formula, space group, case, functional, remark, result
Ba3K, "P63/mmc, hexagonal", -, DFT-r2SCAN, -, E_f 0.1 eV per atom
titanium trialuminide, "C2/m, monoclinic", "Hf(Ti), 1 in 6", DFT-PBEsol, -, a 9.586 angstrom; b lattice parameter 2.865 angstrom; length of lattice vector c 9.647 angstrom; mean dopant–neighbour distance over the 12 closest atoms 2.877 angstrom; relative change in volume per atom 1.447 %
Pd2Ni3, C2/m, "(001) surface, 5.5 Å film", DFT-PBE, -, magnetic moment 0.6 μ_B/atom
(1 0 0) Ge3PbSi2 surface, "I-4m2, tetragonal", 6.2 Å film, DFT-PBE, -, WF 4.3 eV
NiZnAl4, I422, -, optB88-vdW, -, electronic density of states near the Fermi level (within about 0.4 eV) 0.370 states/eV per atom
(11-20) Fe2SeTe surface, "P-6m2, hexagonal", 7.8 Å film, DFT-PBEsol, -, WF 4.5 eV
Co, Fm-3m, "(001) surface, 8.7 Å film", DFT-PBE, -, electronic density of states near the Fermi level (within about 0.2 eV) 1.147 states/eV per atom; electron spin polarization in an energy window around EF -75.00 %; maximum local spin moment 1.823 Bohr magnetons
AlInN6Sc4, "C2/m, monoclinic", -, DFT-PBE, doubtful, average electronic part of the relative permittivity 9.233; directionally averaged long-wavelength refractive index 3.039